| Formula | Space group | System | Method | Remark | Result |
|---|---|---|---|---|---|
| Y4AsSe3 | Cmmm | Te substituting for Se (site 1 of 2), 1 in 12 | DFT-r2SCAN | - | D(E) averaged from about 0.4 eV below to about 0.4 eV above E_F 0.398 states/eV per atom |
| TaSiP(100) surface | P4/nmm | 8.5 Å thick film | HISS | - | E_vac − E_F 4.8 eV |
| intermetallic Yb3GdCu8 | P-4m2 | - | MACE-MPA-0 (machine-learned potential) | doubtful | mixing energy relative to YbCu2 and GdCu2 in the Fd-3m structure -4.089 meV/atom |
| AuSb (gold antimonide) | Fm-3m | neutral Sb-on-Au antisite, supercell of 32 atoms | DFT-HSE06 | doubtful | D(E) averaged from about 0.4 eV below to about 0.4 eV above E_F 0.436 states/eV per atom |
| HfGe (hafnium germanide) | - | thin (001)-oriented layer, ~10 Å thick, outermost Ge replaced by Pb | DFT-HSE06 | - | computed band gap 0.0 eV |
| intermetallic MgTaRu2 | Fm-3m | - | TASK | - | D(E) averaged from about 0.4 eV below to about 0.4 eV above E_F 0.649 states/eV per atom |
| Y2Sc4InN7 (yttrium scandium indium nitride) | R-3m | neutral vacancy on the Y sublattice, supercell of 42 atoms | DFT (LDA) | doubtful: the moment doesn't fit the electron count, so bands are partly filled on this k-mesh | total spin moment m_s of the cell 1.799 μ_B; largest single-site spin moment (m_max) 0.463 μ_B |
| intermetallic Nb14WZn | P4/mmm | neutral W-on-Nb antisite (site 1 of 5), 32-atom supercell, referenced to the pure elements | DFT-r2SCAN | - | defect formation enthalpy ΔH_f 0.0 eV |
| intermetallic La2Pd2Pb | P4/mbm | Ni on the Pd site, site fraction 1/12 | DFT-HSE06 | - | D(E) averaged from about 0.4 eV below to about 0.4 eV above E_F 0.469 states/eV per atom |
| cubic perovskite BaMoO3 | Pm-3m | Ag substituting for Mo, 1 in 8 | PBEsol+DMFT | - | highest long-lived on-site d-electron moment in the paramagnetic (PM) phase 1.580 μ_B; largest instantaneous d-shell moment m_inst 2.163 μ_B |
| LaRuPdSi2 (lanthanum ruthenium palladium silicide) | I-4m2 | (100) slab, 12.3 Å thick film | DFT-PBEsol | - | E_vac − E_F 3.9 eV |
| intermetallic Ag3Zn4Al2 | C2/m | Cu on the Ag site (next to 2 Ag, 4 Al and 6 Zn), site fraction 1/12 | PET-MAD-S 1.6 (machine-learned potential) | - | substitutional energy -0.1 eV |